Simulation summary

1. Si (Fd3̄m), decohesion at a (100) layer of bismuth atoms substituting for silicon, 1.69 Bi atoms/nm² (1 per 4 primitive surface cells), charge-neutral supercell, cleaved between atomic layers 1.36 Å apart: r2SCAN+rVV10 on r2SCAN geometries (remark: not checked against measurements) change in the relaxed work of separation per Bi atom (its segregation energy from the crystal to the new surface, negative if it embrittles) -2.51 eV, relative change in the relaxed work of separation (from the pure crystal's) -21.2 %, relaxed work of separation (both faces together) 2.52 J/m²
2. Al (Fm-3m), cleavage through a sheet of Bi on Al sites in the (111) plane, 3.63 Bi per nm² or 1 per 4 primitive cells of the plane, neutral cell, cut between atomic planes 2.30 Å apart: r2SCAN+rVV10 on r2SCAN geometries (remark: the same calculation in r2SCAN missed its lab check; the guests' form in the crystal is probably only metastable) change in the relaxed work of separation per Bi atom (its segregation energy from the crystal to the new surface, negative if it embrittles) -2.32 eV, relative change in the relaxed work of separation (from the pure crystal's) -61.3 %